First-principles data

r²SCAN run on GeSiTa6 (Pm-3), (110)-plane biaxial strain: -1% finished: DOS within ~0.2 eV of E_F = 0.960 states/eV per atom
LDA run on cotunnite HfO2, (010)-plane biaxial strain: -1% finished: calculated smallest direct gap = 3.447 eV [experiment: unstrained HfO2 (phase not stated): smallest direct gap = 5.9 eV]
PBEsol run on Ni8In3Bi (P-6m2) (remark: doubtful: it includes the strain energy of another functional's geometry) finished: formation energy per atom = 0.07 eV/atom
SCAN run on tetragonal AgNbO3 (remark: doubtful: it includes the strain energy of another functional's geometry) finished: total energy with respect to the Pm-3m structure = -26.51 meV per atom
PBE run on CuO (P63mc) finished: density = 5.689 g/cm^3, ⟨d_NN⟩ = 1.933 Å, cell length a = 3.152 Å, unit cell dimension c = 5.395 Å, average Cu-site bond length (4 nearest neighbors) = 1.964 Å [experiment: CuO (C2/c): density = 6.45 g/cm³ (298 K)]
PBE run on InSbSeTe2, ultrathin sheet, fixed BiSbTe2Se cell finished: calculated band gap = 0.46 eV
HSE06@PBE run on Ge2SeTe, ultrathin sheet finished: ionization energy = 4.51 eV
PET-MAD-S 1.6 (machine-learned potential) run on Ba2Cl4I2Mg (I4/mmm), under 0.5 GPa finished: mean atomic volume = 36.4 Å3/atom